Calculations on the gas-phase electron-impact dissociative ionization Ti(NH2)4 + e⁻ → NH2⁺ + Ti(NH2)3 + 2e⁻ with B2GP-PLYP-D3(BJ)//ωB97X-D3(BJ) (remark: not checked against measurements) yield a thermochemical threshold energy at 0 K of 14.81 eV.